compound & symmetry & method & DMFT gap in the paramagnetic phase [eV] & effective mass enhancement from dynamical mean-field theory & Sommerfeld coefficient γ per formula unit from DMFT [mJ/(mol K²)] & maximum root-mean-square z component of the instantaneous local moment in DMFT [μ_B] & largest long-time local moment (z component, paramagnetic DMFT) [μ_B] \\
\hline
TaNiB & Pmmn & r²SCAN+DMFT at 600 K with a fixed double counting, paramagnetic & 0.0 & 1.11 & 2.6 & 1.06 & 0.04 \\